Calculated properties

We ran DFT-r2SCAN on ThGeO4 (112) (space group I41/a, No. 88) and found that its surface energy σ is 1.19 J/m2.
When MgBe2Te3 (010) (space group Cc, No. 9) is calculated with r2SCAN+rVV10, the surface energy σ is 0.52 J/m2.
When the (111) surface of HfTa2Si6 (space group C222) is calculated with DFT-r2SCAN, the surface energy σ is 2.09 J/m2.
When Ba2GaN (013) (space group Pnma, No. 62) is calculated with DFT-r2SCAN, the surface energy σ is 0.45 J/m2.
When Na3Ca2BiO6 (102) (space group Fddd, No. 70) is calculated with DFT-r2SCAN (remark: may be polar), the surface energy σ is 1.00 J/m2.
We ran DFT-r2SCAN on Ca6Ag2Al (031) (space group Immm, No. 71) (remark: perhaps lowered by a distortion) and found that its surface energy σ is 0.67 J/m2.
We ran DFT-r2SCAN on GaAl3 (211) (space group Pm-3m, No. 221) and found that its surface energy σ is 0.85 J/m2.
When SrCa3Pt (120) (space group Cmmm, No. 65) is calculated with DFT-r2SCAN, the surface energy σ is 0.52 J/m2.
When spinel MnSc2Se4 (311) is calculated with DFT-r2SCAN, the surface energy σ is 0.66 J/m2.
We ran DFT-r2SCAN on Mg2SiO4 (310) (space group Fd-3m, No. 227) and found that its surface energy σ is 1.81 J/m2.
We ran r2SCAN+rVV10 on BaCaTi2O6 (010) (space group Amm2, No. 38) (remark: may be polar) and found that its surface energy σ is 3.78 J/m2.
When NdGaTe2 (011) (space group Pmc21, No. 26) is calculated with r2SCAN+rVV10 (remark: perhaps lowered by a distortion), the surface energy σ is 0.58 J/m2.
We ran DFT-r2SCAN on the (0001) surface of Zr5Sn3S (space group P63/mcm) and found that its surface energy σ is 1.51 J/m2.
We ran DFT-r2SCAN on TaOs3 (211) (space group Pm-3m, No. 221) and found that its surface energy σ is 3.27 J/m2.
When Mg2CdTe3 (13-3) (space group Cc, No. 9) is calculated with r2SCAN+rVV10, the surface energy σ is 0.44 J/m2.
We ran DFT-r2SCAN on the (312) surface of Hf3Zr2Ge3 (space group Cmcm) and found that its surface energy σ is 1.86 J/m2.